At the r2SCAN level, Ca2PO3N (Pnma) shows a field gradient Vzz (P) of -5.28 ×10²¹ V/m², a field gradient's asymmetry (P) of 0.19, a field gradient Vzz (N) of 2.45 ×10²¹ V/m², a field gradient's asymmetry (N) of 0.51, a quadrupole coupling size (N) of 1.21 MHz and a highest NQR line (N) of 1.06 MHz.

According to HSE06, SrAu2Sn (Pnma) has a calculated band gap of 0.00 eV.

At the r2SCAN level, L21 Rh2MnSb shows an interband ε2 (0.5 eV) of 17, an interband ε2 (0.75 eV) of 8.1, an interband ε2 (1 eV) of 6.1, an interband ε2 (1.25 eV) of 7.5, an interband ε2 (1.5 eV) of 7.1 and an interband ε2 (2 eV) of 12.

At the r²SCAN+rVV10 level, Rb4HgAs2 (No. 166) shows a distance to the next valence band of 0.14 eV.